Simulation summary

formula & space group & case & functional & remark & result \\
\hline
RbGaBr3 & C2/m & - & r²SCAN+D3(BJ)-ATM & - & conduction-band effective mass 0.71 m0 \\
monoclinic ordered HfS$_{1.5}$Se$_{0.5}$ & Pm, no. 6 & - & HSE06+D3 & - & V/N 23.5 Å^3/atom \\
orthorhombic ordered W$_{0.5}$Mo$_{0.5}$Si$_{0.5}$Ge$_{1.5}$ & Amm2, no. 38 & - & r2SCAN & - & electron-phonon resistivity at 300 K 21.3 μΩ cm \\
In3GaAs4 & Pmm2 & - & HSE06 & - & V/N 27.0 Å^3/atom \\
Sn2SiSe6 & R-3 & - & CAM-B3LYP & - & theoretical band gap 3.42 eV \\
cubic Li$_{3}$Zn & Fm-3m, no. 225 & - & PBEsol & doubtful: two programs disagree under PBEsol & λ$_{ep}$ 0.771 \\
orthorhombic ZnGePAs & I2$_{1}$2$_{1}$2$_{1}$, no. 24 & - & LDA & - & V/N 20.8 Å^3/atom \\
cubic Sc$_{4}$PSe$_{3}$ & Pm-3m, no. 221 & biaxial ε$_{∥}$ = -2%, (111) plane & HSE06 & - & theoretical band gap 0.00 eV \\